First-principles data

- tetragonal ordered Ta0.5Nb0.5N in P4/mmm, on the lattice of TaNbC2: vdW-DF-cx (remark: doubtful) mean Fermi velocity 8.007 10⁵ m/s
- L12 Au3Ag in Pm-3m: DFT (PBE) mean Fermi velocity 9.577 10⁵ m/s
- cubic hafnium trialuminide in Pm-3m, on the lattice of HfIr3: LAK (remark: doubtful) mean Fermi velocity 8.261 10⁵ m/s
- tetragonal Ag2CuIn in I-4m2, on the lattice of Ag2CuAl: DFT (PBEsol) (remark: doubtful) mean Fermi velocity 11.07 10⁵ m/s